Calculated properties

[one-shot HSE06 on r²SCAN+rVV10 orbitals and geometries] M-phase (P21/c) ZrO₂ (100) film with 6 layers of metal ions and vacuum on both sides, HCl coverage of 1 per 28 Å² on each side (remark: not checked against measurements; sensitive to the arrangement of H): change in ionisation energy from the bare film (from the bulk band edge, mean of both faces) = 0.91 eV